Computed values

Task: estimate the RPBE//rev-vdW-DF2 result for CH2CHCHCH2* dissociation to CH2CHCHCH* + H* on the HfN(100) surface exposing both Hf and N.
Answer: activation barrier from the adsorbed reactant 1.90 eV and energy of the transition state relative to the gas-phase reactant 0.45 eV